At the r2SCAN level, Rb<sub>3</sub>Ca<sub>2</sub>H<sub>7</sub> (I4/mmm) shows a mean Bader atomic volume of rubidium of 30.1 Å^3, a mean Bader atomic volume of calcium of 14.3 Å^3 and a mean Bader atomic volume of hydrogen of 17.2 Å^3.
According to r2SCAN, CaPdGa (Pbcm) has a mean Bader atomic volume of calcium of 14.6 Å^3, a mean Bader atomic volume of palladium of 26.2 Å^3 and a mean Bader atomic volume of gallium of 20.5 Å^3.